Crystal & Space group & Method & Result \\
\hline
Mg2Rh4In2B & I4/mmm & r2SCAN meta-GGA & real part of the dielectric function at 633 nm -1.7; ε″(633 nm) 13 \\
MgFeF$_{4}$ & C2/c, No. 15 & HSE06 hybrid DFT & calculated E$_{g}$ 4.01 eV \\